Formula	Case	Theory	Remark	Result
Si0.5Ge0.5(100), with OH on each dimer's Si and H on its Ge, on alternate sides of the row	etch step (*Ge)(*GeH)(*Si)Si(OH) + HF(g) → (*Ge)(*GeH)(*Si)SiF + H2O(g) (HF replacing OH), at the Si that starts bonded to O at 1.66, Si at 2.36, Ge at 2.40 and Ge at 2.47 Å, whose 1.66 Å bond breaks, 1.22 nm² cell	HSE06-D3(BJ)//r2SCAN+rVV10	not checked against measurements; one random arrangement of the alloy	reactant adsorption energy (negative if bound) -0.64 eV; ΣE(isolated products) − ΣE(isolated reactants) -0.36 eV; energy of reaction from infinitely separated reactants to surface-bound products prior to desorption -0.64 eV; desorption energy of the gas-phase product 0.28 eV
N-doped amorphous In-Zn-O (one N_O, In:Zn = 1:3)	O site originally coordinated by three Zn at 1.96, 1.96 and 1.99 Å and one In at 2.18 Å	HISS	a learned potential made the glass; not checked against measurements, and a related check on crystals missed; a single hole may be bound too weakly; one site in one model; may include the glass's own relaxation	E_c − ε(+/0) 1.31 eV; E_c − ε(0/-) 0.81 eV; ε(+/0) − E_v 1.50 eV; ε(0/-) − E_v 2.00 eV
Mg + K system (two neutral atoms in free space)	lowest electronic state found, unrestricted calculation	scalar-relativistic Hartree-Fock	unlike r2SCAN's	N_α − N_β at R = 0.6 Å 1
Ru (0001), bare	reaction [C6H5N]H* + HfCp(NMe2)3 → [C6H5N]Hf(C5H5)(NMe2)2* + HNMe2 (HfCp(NMe2)3 = (cyclopentadienyl)tris(dimethylamido)hafnium) at a full inhibitor layer of aniline (bound by aniline → C6H6N* + ½ H2; 1.9 per nm²), 1.57 nm² slab cell, gas phase at 10 Pa	transition-state theory on r2SCAN+rVV10	not checked against measurements; with estimated vibrations	log10 of the pre-exponential factor for the reaction from the adsorbed state in s⁻¹ at 250 °C 8.4; decadic logarithm of the rate coefficient in s⁻¹ for reaction out of the adsorbed state at 250 °C 2.8
polar orthorhombic Pca21 phase of HfO2 in which aluminum replaces 6.25% of the cations, filling consecutive cation planes normal to c one at a time, and 1.56% of the oxygen atoms are removed for charge balance	zero stress, Hf30Al2O63 supercell, homogeneous polarization switching via the tetragonal phase	r2SCAN	not checked against measurements; the tetragonal structure is distorted	activation barrier for ferroelectric switching 65.0 meV per formula unit; energy difference between the reversed and initial states at fixed dopant positions 42.2 meV per formula unit; switched charge density along c divided by two (P_s) 44.2 μC/cm2
F_O in a-Al2O3 between tungsten electrodes with (110) surfaces	1.9 Å from the outermost atomic plane of the electrode at interface 1, coordinated by 1 Al and 3 W, 8.8×10¹³ cm⁻²	r2SCAN	one site in one model; unstable Bader basins	defect-to-electrode electron transfer (Bader charge analysis) 0.38; Bader charge of the F atom -0.88 e
InGaZnO4 in a low-density amorphous state at 5.53 g/cm³	Ga atom (bonded to 4 O; 3.30 Å from the defect) at an O vacancy holding two H (charge 0; as two H on metals; the missing O was bonded to 4 In; nearest metals In at 2.1 Å, In at 2.3 Å, In at 2.3 Å, In at 2.5 Å and Zn at 3.5 Å)	LAK on r2SCAN geometries	such values missed their lab check; a learned potential made the glass; the structure isn't a minimum in HSE06	gallium-71 quadrupolar coupling C_Q 18.7 MHz
pseudomorphic Ni on bare TaC(100)	1 monolayer	r2SCAN+rVV10	-	Φ 4.23 eV; shortest interfacial bond length to substrate C 1.79 Å; average Bader charge of the first-layer atoms -0.07 e; abs(m_s) per atom in the topmost layer, Hirshfeld partitioning 0.35 μ_B; ε_d − E_F (top layer) -1.32 eV
hydroxylated α-Al2O3(0001) surface with 15.3 bridging OH groups per nm²	Mg atom (in C5H5Mg; bonded to 5 C, and to 3 O of the surface) of the adsorbed product of the step O-H* + MgCp2 → O-Mg(C5H5)* + CpH, surface coverage 0.73 nm⁻²	PBEsol ΔSCF on r2SCAN+rVV10 geometries	not checked against measurements; the product may have lower forms	core-level Mg 2p3/2 binding-energy shift (relative to Mg bonded to 10 C in gaseous MgCp2) -2.84 eV
gaseous Cu2(C10H19N2)2 in the saturated vapor over solid Cu2(C10H19N2)2 (C10H19N2 has SMILES CC(C)(C)N=C1CCC(C)(C)[N-]1)	molecular solid, P21/c, 2 f.u. per primitive cell	r2SCAN-D4//rev-vdW-DF2	the same calculation in rev-vdW-DF2 missed its lab check on differences between like compounds; melting and decomposition are ignored; this method overstates metal-organics' vapor pressures, on average over tenfold; a very soft mode may overstate the entropy and pressure	amount fraction at the temperature at which the equilibrium vapour pressure is 1 Torr 1
gaseous Zr(OMe)	name: methoxozirconium	ωB97M-V//ωB97X-D3(BJ)	not checked against measurements	vertical ionization potential 6.05 eV; adiabatic ionisation potential (AIP) 6.01 eV; vertical electron affinity 0.20 eV; adiabatic electron affinity 0.33 eV; anion VDE 0.44 eV
MeNH2 adsorbed on amorphous SiO2 with 4.1 OH per nm²	coverage 0.69 per nm², intact	r2SCAN+rVV10	one small patch, and a learned potential made the glass; the surface is metastable, as it has a lower form	q_ads (Bader, net) 0.12 e; vacuum-level change caused by the adsorbate -0.06 eV